1. low-density amorphous structure of InGaZnO4 at 5.53 grams per cubic centimetre, O atom (bonded to 2 In and 1 Ga; 3.09 Å from the defect) at interstitial H (charge +1; as a hydroxyl; nearest metals Ga at 2.3 Å, In at 2.8 Å, In at 2.9 Å, In at 3.2 Å and In at 3.3 Å): HSE06 on r²SCAN geometries (remark: such values missed their lab check; a learned potential made the glass; the sign means little, as η is near 1) ¹⁷O NMR quadrupolar coupling parameter C_Q 4.90 MHz